According to DFT-r2SCAN, Ir (space group Fm-3m) (in shear on (110) along [001], other stresses relaxed) (remark: past the first instability in r2SCAN) has a distance between the Ir-Ir neighbours that the load stretches most (at 14% shear strain) of 2.877 Å, a distance between the Ir-Ir neighbours that the load stretches most (at 17.5% shear strain) of 2.926 Å, a distance between the Ir-Ir neighbours that the load stretches most (at 21% shear strain) of 2.980 Å, a distance between the Ir-Ir neighbours that the load stretches most (at 24.5% shear strain) of 3.036 Å, a distance between the Ir-Ir neighbours that the load stretches most (at 26.2% shear strain) of 3.066 Å and a distance between the Ir-Ir neighbours that the load stretches most (at 28% shear strain) of 3.100 Å.